DFT results

Task: estimate the r2SCAN+U result for NaMnBO3 [#15].
Answer: volume 10.8 Å³ per atom

Q: What does r²SCAN give for Zr3PS3 [#214]?
A: The distance to the next valence band is 0.03 eV.

Q: What does r²SCAN give for SrCa6O(PO4)4 [#166]?
A: The distance to the next valence band is 0.00 eV.

Q: What does r²SCAN give for LaNiAgGe2 [I-4m2]?
A: The field gradient Vzz (La) is 1.66 ×10²¹ V/m², the field gradient's asymmetry (La) is 0.00, the quadrupole coupling size (La) is 8.25 MHz, the highest NQR line (La) is 1.77 MHz, the field gradient Vzz (Ni) is 0.52 ×10²¹ V/m² and the field gradient's asymmetry (Ni) is 0.00.